Computed values

- LaRhF₇ (No. 14): r²SCAN shifted to the HSE06 gap refractive index extrapolated to infinite wavelength 1.65, ε∞ 2.74, RI at 589 nm 1.74, static electronic birefringence 0.063, birefringence value (Δn) at λ = 589 nm 0.150, photon energy at which the direct absorption coefficient reaches 1 μm⁻¹ 2.39 eV
- BaCd₂S₃ (No. 36): r²SCAN+rVV10 shifted to the HSE06 gap refractive index extrapolated to infinite wavelength 2.18, ε∞ 4.74, RI at 589 nm 2.30, static electronic birefringence 0.045, birefringence value (Δn) at λ = 589 nm 0.040, photon energy at which the direct absorption coefficient reaches 1 μm⁻¹ 2.77 eV
- Ca₆As₂PI₃ (No. 12): r²SCAN+rVV10 shifted to the HSE06 gap refractive index extrapolated to infinite wavelength 2.38, ε∞ 5.67, RI at 589 nm 2.61, static electronic birefringence 0.012, birefringence value (Δn) at λ = 589 nm 0.061, photon energy at which the direct absorption coefficient reaches 1 μm⁻¹ 2.58 eV
- Rb₃Sc₃PaTe₈ (No. 166): r²SCAN+rVV10 shifted to the HSE06 gap refractive index extrapolated to infinite wavelength 2.48, ε∞ 6.17, RI at 589 nm 2.71, static electronic birefringence 0.251, birefringence value (Δn) at λ = 589 nm 0.374, photon energy at which the direct absorption coefficient reaches 1 μm⁻¹ 1.80 eV
- Na₂PbHfTe₄ (No. 10): r²SCAN+rVV10 shifted to the HSE06 gap refractive index extrapolated to infinite wavelength 3.18, ε∞ 10.1, RI at 589 nm 4.37, static electronic birefringence 0.544, birefringence value (Δn) at λ = 589 nm 2.329, photon energy at which the direct absorption coefficient reaches 1 μm⁻¹ 1.20 eV
- Cs2LaPrSe4 (P2/m): r²SCAN+rVV10 shifted to the HSE06 gap refractive index extrapolated to infinite wavelength 2.26, ε∞ 5.11, RI at 589 nm 2.42, static electronic birefringence 0.092, birefringence value (Δn) at λ = 589 nm 0.129, photon energy at which the direct absorption coefficient reaches 1 μm⁻¹ 3.08 eV
- USbS₄ (No. 12): r²SCAN+rVV10 shifted to the HSE06 gap refractive index extrapolated to infinite wavelength 2.94, ε∞ 8.63, RI at 589 nm 3.36, static electronic birefringence 0.700, birefringence value (Δn) at λ = 589 nm 1.047, photon energy at which the direct absorption coefficient reaches 1 μm⁻¹ 1.78 eV
- Li4AlCr3O8 (P-1): r²SCAN+U shifted to the HSE06 gap refractive index extrapolated to infinite wavelength 1.94, ε∞ 3.75, RI at 589 nm 1.97, static electronic birefringence 0.126, birefringence value (Δn) at λ = 589 nm 0.138, Abbe's number 40